When Y$_4$AuZn (P4/mmm) is calculated with hybrid DFT (HSE06), the E$_{form}$ is -0.41 eV atom⁻¹.
We ran DFT-PBEsol on RhNiAg$_4$ (Pmmm) and found that its E$_{form}$ is 0.25 eV atom⁻¹.
When Cs$_2$MoOBr$_5$ (I4mm) is calculated with hybrid DFT (HSE06), the E$_{form}$ is -1.53 eV atom⁻¹.
We ran r²SCAN+rVV10 on Li$_2$SrSe$_2$ (P-3m1) and found that its E$_{form}$ is -1.81 eV atom⁻¹.
When Hf$_2$Zr$_2$Co$_4$ZnCd (C2) is calculated with DFT (r2SCAN), the E$_{form}$ is -0.19 eV atom⁻¹.
When BaPt$_4$O$_8$ (R-3m) is calculated with r²SCAN-L (remark: doubtful: it includes the strain energy of another functional's geometry), the E$_{form}$ is -0.86 eV atom⁻¹.
When Rh$_3$Al$_5$ (Cmm2) is calculated with DFT (r2SCAN), the E$_{form}$ is -0.72 eV atom⁻¹.
When MgHg$_3$Ir$_2$Cu$_6$ (R3m) is calculated with DFT-PBEsol, the E$_{form}$ is 0.07 eV atom⁻¹.